Simulation summary

With rev-vdW-DF2//r2SCAN+rVV10, we obtain for the reaction MoO2Cl2 → MoOCl2* + O* at a full inhibitor layer of butanoic acid (bound by nPrCOOH → C4H7O* + O* + ½ H2; 3.9 per nm²) on clean Mo(110) surface (A = 1.54 nm² per cell) (remark: not checked against measurements; a lower path may exist; the inhibitors move aside, over an unknown barrier; the top may be a constrained point on the way into the layer) a transition-state energy relative to the separated reactants of -0.17 eV and a change in transition-state energy on inhibition, inhibited minus uninhibited, most favourable site on each surface of 4.47 eV.

Calculations on the decomposition of surface-bound RhH(CO) to surface-bound Rh(CO) and hydrogen adatom on Rh(111) with optB88-vdW//rev-vdW-DF2 (remark: this method puts whole depositions too far uphill) yield a ΔE_rxn (species adsorbed separately) of -0.02 eV.

With r2SCAN with half a core hole, we obtain for an O atom (neighbours Ga at 1.96 Å (which has 5 O), Zn at 1.96 Å (4 O), Ga at 2.02 Å (5 O), Zn at 2.09 Å (5 O)) in amorphous form of InGaZnO₄ (defect-free, melt-quenched sample 6, broadened by 1 eV, energy scale aligned to the experimental peak of ZnO) (remark: such values missed their lab check; a learned potential made the glass) an O K-edge absorption onset at a cross section of 0.25 Mb of 532.40 eV, a spectral centroid Ec of the oxygen K-edge absorption in the range 528 to 548 eV of 539.11 eV, a 1st peak energy in O K-XANES (of 3 peaks) of 535.3 eV, an energy of the 2nd of 3 maxima in the oxygen K-edge X-ray absorption spectrum of 539.3 eV and an E_peak (O K-edge absorption, peak 3 of 3) of 547.1 eV.

Calculations on SiC (polytype 4H, P63mc) with 7.6×10²⁰ cm⁻³ of Al impurities at 1.56% occupancy of the Si sublattice (ordered neutral h-site dopants, 4 C neighbors, undoped-host lattice (r2SCAN), site sym. 3m, w/o SOC) with r²SCAN (remark: not checked against measurements; another form is close in energy, and other methods may prefer it) yield a band velocity at the Fermi surface normalized to the undoped band's (corrected for the dopant array's band folding) of 0.94, a spectral weight of the unfolded band at the Fermi surface of 83 %, a site-projected band weight on Al (Fermi surface) of 2.0 % and a site-projected band weight at the Fermi surface (replaced atom, before doping) of 0.4 %.